{"compound": "B20-type manganese monogermanide", "method": "DFT-LDA", "net magnetization [Bohr magnetons per atom]": 1.0, "experimental value": "saturation moment per atom = 0.95 μB (B20, in a saturating field, 5 K, approximate; field-induced technical saturation above about 13 T, helimagnet, magnetization curves)"}
{"compound": "VAl", "space_group": "P-6m2, no. 187", "system": "+3% biaxial strain in the (0001) plane", "method": "WC", "computed bandgap [eV]": 0.0}
{"compound": "BaSrZr2O6", "space_group": "P4/mmm", "system": "at 6 GPa", "method": "rigid-ion Morse (force field)", "atomic volume [Å3/atom]": 14}
{"compound": "SnZn4SeTe4", "space_group": "R3m, no. 160", "method": "GGA-PBEsol", "atomic volume [Å3/atom]": 25}
{"compound": "CaSn2CdO4", "space_group": "Pm", "method": "DFT-LDA", "unit-cell edge length a [angstrom]": 5.064, "unit-cell parameter b [angstrom]": 3.666, "c lattice constant [angstrom]": 7.703, "density ρ [g/cm3]": 5.421, "mean nearest-neighbor separation [angstrom]": 2.124, "interaxial angle β in the conventional cell [deg]": 103.5}
{"compound": "CuCdGa4Bi4", "space_group": "C222", "system": "at 4.5 GPa", "method": "GGA-PBEsol", "remark": "doubtful: the k-mesh, or the interpolation on it, may be too coarse", "unit-cell edge length a [angstrom]": 6.427, "c lattice constant [angstrom]": 6.001}
{"compound": "hafnium germanate", "space_group": "P-42_1m, no. 113", "method": "PW91", "electron effective mass [m_e]": 0.43}
{"compound": "body-centered cubic gold", "method": "GGA-PBEsol", "avg. Fermi velocity vF [10⁵ m/s]": 14.06, "total energy with respect to the face-centered cubic phase [meV/atom]": 25.43}
{"compound": "GeSi3", "space_group": "P3m1, no. 156", "method": "DFT-LDA", "atomic volume [Å3/atom]": 20}
{"compound": "β-nickel monoaluminide", "system": "+1.6% biaxial strain in the (110) plane", "method": "PET-MAD-S 1.6 (machine-learned potential)", "remark": "without LO-TO splitting", "maximum zone-center phonon frequency (no LO-TO splitting) [cm-1]": 305}
{"compound": "VSeS", "space_group": "P-6m2", "system": "on the lattice of WSeS", "method": "DFT-LDA", "computed bandgap [eV]": 0.0}
{"compound": "rock-salt ScN", "space_group": "Fm-3m", "system": "-1.2% uniaxial strain along [110]", "method": "WC", "electronic DOS in a window of about ±0.2 eV centered on the Fermi energy [states/eV per atom]": 0.029}